| Formula | Functional | Result |
|---|---|---|
| Σ5(310) grain boundary in Ir with substitutional S at the loose site | r²SCAN | segregation energy normalised per defect -2.19 eV; excess free volume 1.21 Å |
| a (10-12) grain boundary in Ru with O in hole 3 | r²SCAN | segregation energy normalised per defect -1.00 eV; excess free volume 0.604 Å |
| a Σ19(331) grain boundary in Rh with S in hole 1 | LDA (VASP, on a learned potential's structure, mesh ang: 32) | segregation energy normalised per defect -1.48 eV; specific grain-boundary energy -0.0800 J m-2 |
| Σ = 13 (510) boundary in molybdenum with two atoms missing (one from the expanded site, one from the compressed site) | r2SCAN (VASP, on a learned potential's structure, cutoff ev: 450, mesh ang: 32, semicore: True) | segregation energy normalised per defect -3.02 eV; specific grain-boundary energy 2.011 J m-2 |
| (10-11) grain boundary in Ru with a vacancy at the expanded site | r²SCAN | segregation energy normalised per defect 0.0400 eV; excess free volume 0.934 Å; specific GB resistivity γ 0.57 fΩ m² |
| a Σ11(113) grain boundary in Ir with H in hole 1 | HSE06 (our DFT code, on a learned potential's structure, mesh ang: 24) | segregation energy normalised per defect -0.4 eV; specific grain-boundary energy 0.17 J m-2 |
| a (10-13) grain boundary in Ru with C for its roomy atom | r2SCAN (VASP, on a learned potential's structure, coarse mesh) | segregation energy normalised per defect 1.18 eV; specific grain-boundary energy 1.74 J m-2 |
| Σ17(223) copper grain boundary with sulfur replacing the host atom at the roomy site | r²SCAN | segregation energy normalised per defect -0.27 eV; specific grain-boundary energy 0.55 J m-2; excess free volume 0.782 Å; specific GB resistivity γ 0.51 fΩ m² |
| Σ3(112) Mo bicrystal with C inserted at grain-boundary interstitial site 2 (3× supercell) | r2SCAN (VASP, on a learned potential's structure, cutoff ev: 450, mesh ang: 32, semicore: True) | segregation energy normalised per defect -1.53 eV; specific grain-boundary energy 0.0300 J m-2 |
| Σ = 11 (113) CSL boundary in copper (2-fold simulation cell) with O in place of the tightly packed Cu atom and S inserted in void 2 | r2SCAN (our DFT code, on a learned potential's structure, mesh ang: 32) | segregation energy normalised per defect -0.33 eV; specific grain-boundary energy -0.13 J m-2 |
| Σ19(331) boundary in iridium with phosphorus occupying interstitial position 1 | r2SCAN (VASP, on a learned potential's structure, coarse mesh) | segregation energy normalised per defect -2.35 eV; specific grain-boundary energy -0.93 J m-2 |
| a Σ3(111) grain boundary in W with S for its tight atom, in a 2-fold cell | PET-MAD (a learned potential, grain ang: 18, relaxed ang: 13) | segregation energy normalised per defect -2.55 eV; excess free volume 0.529 Å |